First-principles data

With GGA-PBEsol, we obtain for FeAlGe (P4_2/mmc, tetragonal) a mean density of states in a window of roughly ±0.4 eV centred on EF of 0.681 states/eV per atom.

Calculations on infinite-layer CaCuO2 with HSE06 hybrid DFT yield a mean density of states in a window of roughly ±0.4 eV centred on EF of 0.142 states/eV per atom.

With HSE06 hybrid DFT, we obtain for the N_{S} defect (site 1 of 2) in Y4SiSeS2 (P2/m, monoclinic) (x_N = 25%) a mean density of states in a window of roughly ±0.4 eV centred on EF of 0.261 states/eV per atom.

With GGA-PBEsol, we obtain for the Ru_{Bi} defect in bismuth oxytelluride (I4/mmm, tetragonal) (1 out of 10) a mean density of states in a window of roughly ±0.4 eV centred on EF of 0.201 states/eV per atom, a spin polarization near the Fermi level of 13.31 %, a total magnetic moment per cell of 0.995 μB and a largest local spin magnetic moment μ_spin of 0.719 μB.

Calculations on the neutral Ag_{Co} defect in Ru6CoAg (P4/mmm, tetragonal) (cell size N_atoms = 32) with r2SCAN meta-GGA yield a mean density of states in a window of roughly ±0.4 eV centred on EF of 1.290 states/eV per atom.

With HSE06 hybrid DFT, we obtain for Rh3CrAs4 (Pm) a mean density of states in a window of roughly ±0.4 eV centred on EF of 0.342 states/eV per atom, a spin polarization near the Fermi level of -25.79 % and a largest local spin magnetic moment μ_spin of 2.649 μB.

With GFN1-xTB (tight binding), we obtain for the F_{S} defect in niobium monosulfide (P-3m1, trigonal) (1 out of 18) a mean density of states in a window of roughly ±0.4 eV centred on EF of 1.720 states/eV per atom.

With mBEEF, we obtain for Fe2Si3 (P-3m1, trigonal) a mean density of states in a window of roughly ±0.4 eV centred on EF of 0.615 states/eV per atom.

Calculations on S substituting for C (site 2 of 2) in Ti3MoC3 (Cmcm) (1 in 12) with HSE06 hybrid DFT yield a mean density of states in a window of roughly ±0.4 eV centred on EF of 0.268 states/eV per atom.

With AM05, we obtain for Hf7TiC8 (P4/mmm) a mean density of states in a window of roughly ±0.4 eV centred on EF of 0.150 states/eV per atom.

Calculations on the neutral O_{i} defect in Ga6AlAsSb6 (R3m, rhombohedral) (cell size N_atoms = 42) with DFT-LDA yield a mean density of states in a window of roughly ±0.4 eV centred on EF of 0.137 states/eV per atom.

With BEEF-vdW, we obtain for MnAl6 (Cmcm, orthorhombic) a mean density of states in a window of roughly ±0.4 eV centred on EF of 0.353 states/eV per atom.